Computed values

crystal, case, method, remark, result
amorphous GeSe, "reaction Ge-Ge + CH3OH → Ge-OCH3 + H-Ge of one molecule with one Ge-Ge bond, at one 2.47 Å bond picked as typical, with the attacked Ge bonded to 2 Se and 2 Ge, and the leaving Ge to 2 Se and 2 Ge at angles of 91°, 102° and 151° to the bond", r2SCAN on r2SCAN+rVV10 geometries, the same calculation in r2SCAN+rVV10 missed its lab check on reaction energies; a learned potential made the glass; other bonds change too, "ΔE_rxn (vs. free molecule + empty glass, negative = favourable) 1.97 eV"
a-In-Ti-O (In:Ti = 5:1) containing an H_i defect, 155-atom model no. 6, HISS, a learned potential made the glass; not checked against measurements, "Ec − E(+1/-1) between the ground-state sites of the two charge states (q = -1: hydride only) -0.63 eV; defect level +1/-1 below EC (positive = below the CBM), with each charge state at its minimum-energy site -0.23 eV"
"aqueous conversion of [Cu(C4H4O4)(H2O)]⁻ (distorted T-shaped, singlet, ligand bound by 2 carboxyl O) to [Cu(C4H4O4)(H2O)2]⁻ (T-shaped, singlet, ligand bound by 1 carboxyl O)", "balanced by liquid water; ligand, in any protonation state: succinate", r2SCAN-D4/SMD//B3LYP-D4 with no outer waters, not checked against measurements, standard-state Gibbs free energy change (25 °C) 10.6 kJ mol⁻¹
4H-SiC, "defect pair of antisite Si on the C sublattice and N at the C position (Si_C–N_C), 4H polytype, charge 0, spin 1/2, on the hexagonal site of C and the quasi-cubic site of C, about Cs symmetry, nucleus: Si with 4 C at 1.88 Å, 4.92 Å from the atom with the most spin", r2SCAN on HSE06 geometries, this charge is never the stable one, net spin within the atom's Voronoi cell 0.005 electrons